Computed values

[HISS] tetragonal SrTiO3 [I4/mcm], osmium-for-titanium substitution (Os_Ti), net spin 1 μB at charge +3 and 2 μB at charge +2 (remark: depends on the cell's size; may include a distortion of the host itself): configuration coordinate displacement ΔQ for the +3/+2 transition = 1.53 amu^½ Å, largest shift in atomic position between the relaxed +3 and +2 charge states = 0.07 Å
[HSE06] 4H-SiC, complex of a missing silicon atom and a boron-for-carbon substitution (v_Si–B_C), on the hexagonal site of Si and the quasi-cubic site of C, net spin 2 μB at charge -1 and 1 μB at charge -2 (remark: the same atoms are lower as another defect): configuration coordinate displacement ΔQ for the -1/-2 transition = 0.81 amu^½ Å, largest shift in atomic position between the relaxed -1 and -2 charge states = 0.06 Å
[r2SCAN+rVV10] clean InN(0001) 2x2, In adatom model, reaction HCl(g) → Cl* + H* (dissociative adsorption; Cl goes to the In adatom and H to the In rest atom) at an adatom and the nearest rest atom (bare In and bare In), 1.30 nm² cell (remark: this method missed its lab check on barriers; a barrierless path may exist; the path was followed in a higher electronic state; the surface has already gained unpaired spins): activation barrier relative to the adsorbed state = 0.07 eV
[HSE06 on r2SCAN geometries] amorphous multicomponent oxide with In, Ga and Zn cations in a mole ratio of 2:1:2, O atom (bonded to 1 In, 1 Ga and 1 Zn; 2.61 Å from the defect) at interstitial H (charge -1; as H on metal; nearest metals In at 1.8 Å, Zn at 1.9 Å, Ga at 2.7 Å, Zn at 2.8 Å and In at 3.6 Å) (remark: such values missed their lab check; a learned potential made the glass; usually not the lowest form at this charge; includes a lasting rearrangement of the glass): ¹⁷O NMR quadrupolar coupling parameter C_Q = 6.28 MHz